At the DFT (r2SCAN) level, KMnFeS3 (C2221) shows a ρ of 2.85 g/cm^3, an energy relative to competing phases of 46 meV/atom and an E_coh per atom of 3.96 eV per atom.

According to DFT (PBE), ErFe2Si2 (I4/mmm) has an E_form of -0.68 eV per atom.